First-principles data

At the r²SCAN level, orthorhombic O<sub>5</sub>Pb<sub>3</sub> (space group Cmce) shows an electron band mass of 1.80 m₀.
At the r²SCAN level, FeSi2 (space group Cmce) shows a formation energy per atom of -0.28 eV/atom. In the lab, FeSi2 (Cmce) shows a formation enthalpy of -19.4 kcal/mol (β-lebeauite, 298 K).
At the r²SCAN level, Cr3FeRh6 (space group P21/m) shows a closest Fe–Rh contact distance of 2.59 Å, a closest Cr–Rh contact distance of 2.61 Å and a d<sub>NN</sub>(Rh–Rh) of 2.64 Å.
According to r²SCAN, Cs2As2OF10 (space group P21/m) has a 2p-projected electron count per O site in the occupied bands of 5.0, a centroid of the occupied O 2p PDOS (E<sub>VBM</sub> = 0) of -1.62 eV, a 2p-projected electron count per F site in the occupied bands of 5.6 and a centroid of the occupied F 2p PDOS (E<sub>VBM</sub> = 0) of -2.55 eV.
At the r2SCAN+rVV10 level, triclinic C<sub>6</sub>H<sub>9</sub>N<sub>7</sub>O<sub>3</sub> (space group P-1) shows an electron effective mass at 30° from the normal to the bc plane of 5.9 m₀, an electron effective mass at 17° from the c axis of 16 m₀ and an effective mass of electrons at an angle of 16° to [1−10] of 21 m₀.
According to r²SCAN, tetragonal AlHf<sub>3</sub>Rh<sub>4</sub> (space group P4/mmm) has a DOS(E<sub>F</sub>) of 0.59 per eV per atom.
According to r²SCAN, orthorhombic BRh<sub>5</sub>Si<sub>2</sub> (space group Pbam) has a closest Rh–B contact distance of 2.03 Å and a closest Rh–Si contact distance of 2.35 Å.
At the r²SCAN level, Ba2NpTaO6 (space group C2/m) shows a VB1–VB2 splitting in the spin channel of the VBM of 0.05 eV.